DFT results

hexagonal AlC2MgV4(11-20) surface (space group P-6m2, No. 187), 7.3 Å thin film / HSE06 / work function Φ: 3.5 eV
hexagonal NiPd2Sc3Sn3 (space group P-62m, No. 189), neutral tin on the palladium site, 27-atom simulation cell / HISS / D(E) averaged from about 0.4 eV below to about 0.4 eV above E_F: 0.331 states/eV per atom